formula  space group  system  method  remark  result
Ga₄Al₂N₃AsP₂  #146  -  r²SCAN  -  unit-cell parameter a 6.072 Å; c-axis length 17.61 Å; D_calc 4.535 g cm⁻³; ⟨d_NN⟩ 2.074 Å; ⟨d_NN⟩ for Ga 2.021 Å
nickel copper telluride NiCuTe  #216  -  MACE-MPA-0 (machine-learned potential)  -  longitudinal wave speed c_L in a polycrystal 3.648 km s⁻¹; isotropic aggregate V_S 1.573 km s⁻¹; Debye temperature derived from elastic moduli 206.9 K
SrCaAuO₂Cl  #10  -  r²SCAN  doubtful  CBM effective mass 0.60 m₀
intermetallic V₆W₅Mo  #71  -  PBEsol  -  atomic volume 14 Å³/atom
Pb₄O₇Br  #1  middle one of the dopant pairs  HSE06  -  calculated ε(lowest unoccupied) − ε(highest occupied) 0.000 eV
SnPtS₂Se₂  #8  -  TASK  -  hole eff. mass (directional harmonic avg.) 0.505 m₀
molybdenum iridium nickel germanide Mo₂IrNiGe₂  #115  -  PBEsol  -  heat of formation -0.1 eV per atom
BaSrSbI  #160  Sn_{Sb}, substituted fraction x = 1/7  SCAN  -  calculated ε(lowest unoccupied) − ε(highest occupied) 0.236 eV
SrAg2In5  -  (010) film, about 12 Å thick (on the ordered crystal's own axes), with Tl for the outermost In  r²SCAN  -  calculated energy band gap 0.0 eV
intermetallic Nb₄Mo₅  #139  Zr_{Nb}, substituted fraction x = 1/12  r2SCAN+rVV10+SOC  -  average DOS within approximately ±0.4 eV of the Fermi level 0.613 states/eV per atom
intermetallic Ba₄SrAu(010) surface  #11  d_slab = 8.4 Å  r²SCAN  -  surface energy γ 0.3 J/m²
BaSr2ReO6  I4/m  -  r²SCAN  -  average DOS within approximately ±0.4 eV of the Fermi level 0.268 states/eV per atom; spin polarization around the Fermi energy 91.76 %; maximum local spin moment 0.543 μ_B